Simulation summary

Crystal	Symmetry	Case	Theory	Remark	Substitution energy E_sub [eV]
Na10SrSn12	I-43m	Pb substituting for Sn, 1 in 24	SCAN+rVV10	doubtful: it includes the strain energy of another functional's geometry	0.01
Sc₃N₂	#164	substitutional C on the N site, 1 out of 14	PET-MAD-S 1.6 (machine-learned potential)	-	2.55
Pd₅HgSe	#123	substitutional Te on the Se site, 1 out of 4	r2SCAN+SOC	doubtful: it includes the strain energy of another functional's geometry	-0.17
MgZr2As2	P4/mbm	Sc substituting for Zr, 1 in 12	PBEsol	-	-0.39
Ti₄ZnGeC₂	#187	substitutional F on the C site, 1 out of 8	PBEsol	-	-1.14
MnIrCoGe	#216	substitutional Fe on the Ir site, 1 out of 8	r2SCAN	-	1.06
NbS	#156	substitutional Al on the Nb site, 1 out of 18	r2SCAN	-	1.75
Cu₂HgGeSe₂Te₂	#5	substitutional I on the Te site, 1 out of 8	PBEsol	-	0.21
BeHg3Te4	Amm2	Au substituting for Hg (site 2 of 2), 1 in 12	HSE06	-	0.82
cubic Sc2O3	Ia-3	Lu substituting for Sc (site 1 of 2), 1 in 16	LDA	doubtful: it includes the strain energy of another functional's geometry	0.25
LiFeAs₂O₇	#5	substitutional Si on the As site, 1 out of 6	PBEsol	-	-3.84
monoclinic wolframite ScNbO₄	-	substitutional As on the Sc site, 1 out of 4	PET-OMat-S (machine-learned potential)	-	6.89